DFT results

crystal & space group & case & functional & remark & result \\
\hline
ordered WS$_{0.75}$Se$_{1.25}$ & P3m1 & +1.5% uniaxial strain parallel to [0001] & GFN1-xTB (tight binding) & - & V/N 18.4 Å³ per atom \\
FeMn$_{2}$Sn & Fm$\bar{3}$m & - & PET-OMat-S (machine-learned potential) & - & V/N 14.6 Å³ per atom \\
ordered Ga$_{0.25}$Al$_{0.75}$N & Cm & ε$_{biax}$ = -1% in the (001) plane & PBE+D3 & - & V/N 10.6 Å³ per atom \\
Co$_{2}$La$_{2}$O$_{3}$Se$_{2}$ & I4/mmm & spins antiparallel between neighbouring (101) planes & DFT (PBEsol) & - & density 7.191 g/cm3; average nearest-neighbor distance 2.270 Å \\
Cu$_{2}$Ir & I4/mmm & - & DFT (PBE) & - & N(E) within ~0.2 eV of E$_{F}$ 0.904 states/eV per atom; mean magnitude of the group velocity on the Fermi surface 3.727 10⁵ m/s \\
ordered Ge$_{0.25}$Si$_{0.75}$ & R3m & at 3 GPa & DFT-LDA & - & V/N 19.5 Å³ per atom \\
InLi$_{2}$Sn & Fm$\bar{3}$m & at 6 GPa & r2SCAN meta-GGA & - & N(E) within ~0.2 eV of E$_{F}$ 0.221 states/eV per atom \\
Li$_{9}$NP$_{2}$ & R$\bar{3}$m & ε$_{biax}$ = -1.5% in the (10$\bar{1}$0) plane & HSE06@PBE & - & calculated band gap E$_{g}$ 1.72 eV \\
CrPCl & P-6m2 & at 6 GPa & r2SCAN+rVV10 & - & magnetization M 0.89 μB per atom \\
Au$_{2}$CuInSn & P3m1 & biaxially strained by -4.5% in the (11$\bar{2}$0) plane, cell otherwise fixed & r2SCAN meta-GGA & - & calculated band gap E$_{g}$ 0.00 eV \\
KNiPS$_{4}$ & P4$_{2}$/mnm & - & DFT (PBE) & doubtful & hole conductivity effective mass (directional harmonic mean) 4.488 m_e \\
FePtPdNi & Pmmm & - & EAM (force field) & without LO-TO splitting & ω$_{max}$(Γ) 254 1/cm \\